Q: What does r2SCAN+rVV10 give for a neutral H-site vacancy (V$_{H}$) in PtFr$_2$H$_4$ (I4/mmm) (28-atom supercell)?
A: The net spin moment of the cell is 1 μB and the largest spin moment on one atom is 0.119 μB.

Task: estimate the PBEsol result for Zn replacing Li (Zn$_{Li}$) in BiTlLi$_2$Cl$_6$ (R$\bar{3}$) (1/6 substitution).
Answer: net spin moment of the cell 1 μB and largest spin moment on one atom 0.373 μB

Task: estimate the PBEsol result for Mo substituting for W in NbWMn4 (F-43m) (1 in 4) (remark: doubtful).
Answer: net spin moment of the cell 1.265 μB

Q: What does r2SCAN give for Zn replacing Li (Zn$_{Li}$) in cation-ordered rock salt lithium orthoniobate (1/12 substitution)?
A: The net spin moment of the cell is 1 μB and the largest spin moment on one atom is 0.331 μB.